Computed values

When As substituting for Se (3-fold site) in Bi2Se3O10 (space group C2/c) (1 in 6) is calculated with HSE06 hybrid DFT, the substitution energy is -0.17 eV.
We ran HSE06 hybrid DFT on Hf incorporated on the Zr sublattice (8-fold site) in Zr5Ga3 (space group P6_3/mcm) (1 in 20) and found that its substitution energy is 0.08 eV.
When Co incorporated on the Pt sublattice in Fe4Pt (space group I4/m) (1 in 5) is calculated with DFT (PBEsol), the substitution energy is 0.30 eV.
When Se substituting for Nb in KNbO3 (space group Amm2) (1 in 6) is calculated with optPBE-vdW (remark: doubtful: it includes the strain energy of another functional's geometry), the substitution energy is 9.18 eV.
We ran HSE06 hybrid DFT on Cd incorporated on the Cu sublattice (site 3 of 3) in Cu5Si2S7 (space group P1) (1 in 10) and found that its substitution energy is -1.02 eV.
When Mn incorporated on the Y sublattice (17-fold site) in YSi3 (space group I4/mmm) (1 in 8) is calculated with r2SCAN+rVV10, the substitution energy is 2.82 eV.
We ran r2SCAN meta-GGA on I incorporated on the S sublattice (site 3 of 3) in Cu2SiS3 (space group Fdd2) (1 in 12) and found that its substitution energy is 2.28 eV.
We ran HSE06 hybrid DFT on Cl incorporated on the S sublattice in TiCu3S4 (space group P-43m) (1 in 16) and found that its substitution energy is -1.42 eV.
When Li incorporated on the Zn sublattice (site 3 of 3) in La2CuZn4Ga3 (space group C222) (1 in 12) is calculated with PET-OMat-S (machine-learned potential), the substitution energy is 0.50 eV.
We ran OFR2 on Nb incorporated on the Ta sublattice (15-fold site) in Ta4Cr3 (space group Cmmm) (1 in 16) (remark: doubtful: it includes the strain energy of another functional's geometry) and found that its substitution energy is 0.14 eV.
We ran DFT (PBEsol) on Cu incorporated on the Ag sublattice in Cs4Au3Ag (space group Pmm2) (1 in 4) and found that its substitution energy is 0.52 eV.
We ran r2SCAN+SOC on In incorporated on the Mg sublattice in Mg2YPt9 (space group P4/mmm) (1 in 4) (remark: doubtful: it includes the strain energy of another functional's geometry) and found that its substitution energy is 0.73 eV.
We ran HSE06 hybrid DFT on As incorporated on the Si sublattice (site 2 of 5) in Ge6Si5C (space group Pm) (1 in 10) and found that its substitution energy is 0.31 eV.
We ran r2SCAN+rVV10 on Ge incorporated on the Sn sublattice in PbSnS2 (space group R3m) (1 in 7) and found that its substitution energy is 0.53 eV.
We ran r2SCAN meta-GGA on Pt incorporated on the Ag sublattice (14-fold site) in La4PdAg3 (space group P4/mmm) (1 in 12) and found that its substitution energy is -1.90 eV.
When Sn incorporated on the Ta sublattice in CuAl2-type Ta2Ni (1 in 16) is calculated with BEEF-vdW (remark: doubtful: it includes the strain energy of another functional's geometry), the substitution energy is 0.51 eV.